First-principles data

BaLu<sub>2</sub>F<sub>8</sub> (C2/m, #12)
functional: r²SCAN+U ΔSCF, scaled to measurement
estimated energy of the first 4f–5d absorption band of Eu²⁺: 3.75 eV

Sr2Lu6O11 (P1)
functional: r²SCAN+U ΔSCF, scaled to measurement
estimated energy of the first 4f–5d absorption band of Eu²⁺: 2.21 eV